DFT results

According to r2SCAN on HSE06 geometries, Fe replacing Ti (Fe_Ti) in rutile titanium dioxide (P4_2/mnm) (charge 0, spin 2, about D2h symmetry, nucleus: Ti with 6 O at 1.93 to 1.99 Å, 2.9 Å from the atom with the most spin, mean of 2 alike) (remark: hardly checked against measurements for such a metal; in a test radical the isotropic part was over 25% off the all-electron value) has an isotropic hyperfine parameter a for ⁴⁷Ti of -2.27 MHz and a ⁴⁷Ti anisotropic hyperfine coupling b (A∥ = a + 2b) of -0.32 MHz.